Calculated properties

AsGa2N(11-20) surface (space group R3m, #160), 3.6 Å film by PBEsol+D3 -> CBM depth below vacuum 3.3 eV
HfO2(100) surface (space group Pca2_1, #29), 7.8 Å film by AM05 -> CBM depth below vacuum 2.9 eV [expt.: HfO2 (phase not stated): electron affinity = 2.7 eV]
Al3As3Ga2Sb2(11-20) surface (space group R3m, #160), 6.2 Å film by DFT-PBEsol -> CBM depth below vacuum 5.0 eV
CdTe2Zn(110) surface (space group I-42d, #122), 8.9 Å film by HSE06@PBE -> CBM depth below vacuum 3.3 eV
Bi2Te3 (space group R-3m, #166), 2D form, 3 layers by rVV10 -> CBM depth below vacuum 4.6 eV [expt.: Bi2Te3 (R-3m): electron affinity = 5.2 eV]
N5Ta3(001) surface (space group Cmcm, #63), 5.2 Å film by PW91 -> CBM depth below vacuum 4.4 eV
GeO4Si(001) surface (space group P2_1, #4), 21.4 Å film by DFT-r2SCAN -> CBM depth below vacuum 4.8 eV
Cd5STe4(11-20) surface (space group R3m, #160), 9.0 Å film by DFT-PBEsol -> CBM depth below vacuum 4.0 eV
PdPtSe4(010) surface (space group P2_1/c, #14), 11.8 Å film by DFT-PBE -> CBM depth below vacuum 4.4 eV
IInTe (space group P2_1/c, #14), 2D form, 1 layer by r2SCAN+D3(BJ) -> CBM depth below vacuum 4.0 eV
MgO6V2(010) surface (space group C2/m, #12), 5.2 Å film by DFT-PBE -> CBM depth below vacuum 5.1 eV
pyrite-type O2Sn(001) surface (space group Pa-3, #205), 5.1 Å film by DFT-PBEsol -> CBM depth below vacuum 6.2 eV [expt.: O2Sn (P42/mnm): electron affinity = 4.8 eV]